Calculated properties

In1 Na1 Se1 Te1 [R3m] was studied in PET-OMat-S (machine-learned potential), where its shear modulus (Hill average) equals 5.99 GPa, its Young's modulus (Hill average) equals 16.32 GPa, its elastic constant C11 equals 34.24 GPa, its elastic constant C12 equals 18.62 GPa, its elastic constant C13 equals 10.77 GPa and its elastic constant C33 equals 29.64 GPa. Within PET-OMat-S (machine-learned potential), BaAlAuGa2 [Imm2] is found to have a shear modulus (Hill average) of 28.73 GPa, a Young's modulus (Hill average) of 72.89 GPa, a Poisson's ratio (Hill average) of 0.269, a longitudinal speed of sound in a polycrystal of 3.568 km/s, a transverse speed of sound in a polycrystal of 2.007 km/s and an elastic Debye temperature of 232.7 K. Cd3 Hg1 S1 Te3 [P3m1] was studied in PET-MAD-S 1.6 (machine-learned potential), where its shear modulus (Hill average) equals 9.27 GPa, its Young's modulus (Hill average) equals 25.88 GPa, its elastic constant C11 equals 54.67 GPa, its elastic constant C12 equals 35.44 GPa, its elastic constant C13 equals 30.60 GPa and its elastic constant C33 equals 70.46 GPa. Ga5N2As2Sb [R3m] was studied in PET-OMAD-S (machine-learned potential), where its shear modulus (Hill average) equals 28.16 GPa, its Young's modulus (Hill average) equals 75.46 GPa, its elastic constant C11 equals 107.1 GPa, its elastic constant C12 equals 63.51 GPa, its elastic constant C13 equals 52.24 GPa and its elastic constant C33 equals 162.6 GPa. Mg2CdBN3 [P63/mmc] was studied in GAM, where its shear modulus (Hill average) equals 33.41 GPa, its Young's modulus (Hill average) equals 89.09 GPa, its elastic constant C11 equals 131.1 GPa, its elastic constant C12 equals 81.75 GPa, its elastic constant C13 equals 41.60 GPa and its elastic constant C33 equals 212.8 GPa. Ge1 Mg2 Se6 Si1 [R3] was studied in DFT-PBEsol, where its shear modulus (Hill average) equals 26.70 GPa, its Young's modulus (Hill average) equals 70.32 GPa, its elastic constant C11 equals 111.5 GPa, its elastic constant C12 equals 54.30 GPa and its elastic constant C13 equals 37.71 GPa. Within PET-MAD-S 1.6 (machine-learned potential), As2 Be2 Ge1 P2 Sn1 [C2] is found to have a shear modulus (Hill average) of 49.84 GPa, a Young's modulus (Hill average) of 121.6 GPa, a highest zone-centre vibration of the computed cell of 563.1 cm⁻¹, an energy of mixing from BeSnPAs and BeGePAs in the I212121 structure of 9.917 meV/atom, a Poisson's ratio (Hill average) of 0.220 and a longitudinal speed of sound in a polycrystal of 5.616 km/s. In1 Mg2 Ni3 [R-3m] was studied in PET-OMat-S (machine-learned potential), where its shear modulus (Hill average) equals 44.43 GPa, its Young's modulus (Hill average) equals 116.1 GPa, its elastic constant C11 equals 154.9 GPa, its elastic constant C12 equals 62.77 GPa, its elastic constant C13 equals 73.56 GPa and its elastic constant C33 equals 175.6 GPa. Within vdW-DF-C09, Ba2Sr2O3 [Cmm2] is found to have a shear modulus (Hill average) of 9.52 GPa, a Young's modulus (Hill average) of 26.67 GPa, a highest zone-centre vibration of the computed cell of 367.7 cm⁻¹, an energy of mixing from Ba4O3 and Sr4O3 in the P-43m structure of 7.340 meV/atom, a Poisson's ratio (Hill average) of 0.400 and a longitudinal speed of sound in a polycrystal of 3.672 km/s. LiSc2BiO6 [R3] was studied in DFT-PBEsol, where its shear modulus (Hill average) equals 56.27 GPa, its Young's modulus (Hill average) equals 144.7 GPa, its elastic constant C11 equals 206.3 GPa, its elastic constant C12 equals 93.73 GPa, its elastic constant C13 equals 63.16 GPa and its elastic constant C33 equals 169.4 GPa. TiPb2O6 [P-31m] was studied in SevenNet-0 (machine-learned potential), where its shear modulus (Hill average) equals 62.15 GPa, its Young's modulus (Hill average) equals 160.4 GPa, its elastic constant C11 equals 216.3 GPa, its elastic constant C12 equals 123.0 GPa, its elastic constant C13 equals 86.60 GPa and its elastic constant C33 equals 155.7 GPa. Within revPBE0, Ag1 Bi1 K2 Rb3 Sb1 [R3m] is found to have a shear modulus (Hill average) of 6.19 GPa, a Young's modulus (Hill average) of 16.00 GPa, a highest zone-centre vibration of the computed cell of 163.4 cm⁻¹, an energy of mixing from Rb3K2AgSb2 and Rb3K2AgBi2 in the R-3m structure of 0.775 meV/atom, a Poisson's ratio (Hill average) of 0.293 and a longitudinal speed of sound in a polycrystal of 2.373 km/s. Within DFT-PBEsol, As1 Ba1 Na1 [F-43m] is found to have a shear modulus (Hill average) of 11.73 GPa, a Young's modulus (Hill average) of 30.89 GPa, an elastic constant C11 of 52.63 GPa, an elastic constant C12 of 15.88 GPa and an elastic constant C44 of 8.61 GPa. B1 Ca3 O3 P1 [P6_3/mmc] was studied in PET-MAD-S 1.6 (machine-learned potential), where its shear modulus (Hill average) equals 49.78 GPa, its Young's modulus (Hill average) equals 121.3 GPa, its elastic constant C11 equals 169.2 GPa, its elastic constant C12 equals 45.55 GPa, its elastic constant C13 equals 33.17 GPa and its elastic constant C33 equals 103.7 GPa. Within PET-MAD-S 1.6 (machine-learned potential), Cd2 Mg2 S1 Se3 [P1] is found to have a shear modulus (Hill average) of 16.85 GPa, a Young's modulus (Hill average) of 45.19 GPa, a highest zone-centre vibration of the computed cell of 345.1 cm⁻¹, an energy of mixing from MgCdS2 and MgCdSe2 in the P1 structure of 1.756 meV/atom, a Poisson's ratio (Hill average) of 0.341 and a longitudinal speed of sound in a polycrystal of 4.014 km/s. Within PET-MAD-S 1.6 (machine-learned potential), Ag2 As1 Cu1 Se4 [I-4] is found to have a shear modulus (Hill average) of 13.80 GPa, a Young's modulus (Hill average) of 38.14 GPa, an elastic constant C11 of 68.42 GPa, an elastic constant C12 of 52.06 GPa, an elastic constant C13 of 47.57 GPa and an elastic constant C33 of 58.31 GPa. Pb6S2Se3Te [C2/m] was studied in PET-OMat-S (machine-learned potential), where its shear modulus (Hill average) equals 20.33 GPa, its Young's modulus (Hill average) equals 51.92 GPa, its Poisson's ratio (Hill average) equals 0.277, its longitudinal speed of sound in a polycrystal equals 2.924 km/s, its transverse speed of sound in a polycrystal equals 1.623 km/s and its elastic Debye temperature equals 173.3 K. BaCa3Si8 [R32] was studied in DFT-HSE06, where its shear modulus (Hill average) equals 29.94 GPa, its Young's modulus (Hill average) equals 77.88 GPa, its highest zone-centre vibration of the computed cell equals 448.0 cm⁻¹, its energy of mixing from BaSi2 and CaSi2 in the P4332 structure equals 7.290 meV/atom, its Poisson's ratio (Hill average) equals 0.301 and its longitudinal speed of sound in a polycrystal equals 5.943 km/s. Within MACE-MPA-0 (machine-learned potential), Cs1 Ga1 In1 O4 Rb1 [I-4] is found to have a shear modulus (Hill average) of 17.15 GPa, a Young's modulus (Hill average) of 46.21 GPa, an elastic constant C11 of 99.39 GPa, an elastic constant C12 of 31.57 GPa, an elastic constant C13 of 43.05 GPa and an elastic constant C33 of 48.47 GPa. Within DFT-PBEsol, Mg1 Se3 Te1 Zn3 [Pm] is found to have a shear modulus (Hill average) of 22.56 GPa, a Young's modulus (Hill average) of 59.59 GPa, a Poisson's ratio (Hill average) of 0.321, a longitudinal speed of sound in a polycrystal of 4.170 km/s and a transverse speed of sound in a polycrystal of 2.141 km/s. Within DFT-PBEsol, Ag1 Cu1 In1 S4 Tl1 [I-4] is found to have a shear modulus (Hill average) of 19.53 GPa, a Young's modulus (Hill average) of 53.31 GPa, an elastic constant C11 of 81.57 GPa, an elastic constant C12 of 59.17 GPa, an elastic constant C13 of 57.90 GPa and an elastic constant C33 of 78.35 GPa. Within PET-OMAD-S (machine-learned potential), Ga1 Hf1 Li1 Pt1 [F-43m] is found to have a shear modulus (Hill average) of 57.04 GPa, a Young's modulus (Hill average) of 150.7 GPa, an elastic constant C11 of 178.0 GPa, an elastic constant C12 of 121.3 GPa, an elastic constant C44 of 90.83 GPa and a Poisson's ratio (Hill average) of 0.321. ScV3B8 [P6/mmm] was studied in PET-OMat-S (machine-learned potential), where its shear modulus (Hill average) equals 230.8 GPa, its Young's modulus (Hill average) equals 528.4 GPa, its elastic constant C11 equals 620.4 GPa, its elastic constant C12 equals 99.74 GPa, its elastic constant C13 equals 94.31 GPa and its elastic constant C33 equals 441.5 GPa. Within MACE-MPA-0+D3(BJ) (machine-learned potential), MgCdZn2S4 [I-42m] is found to have a shear modulus (Hill average) of 22.30 GPa, a Young's modulus (Hill average) of 60.42 GPa, an elastic constant C11 of 82.35 GPa, an elastic constant C12 of 60.69 GPa, an elastic constant C13 of 61.56 GPa and an elastic constant C33 of 91.98 GPa.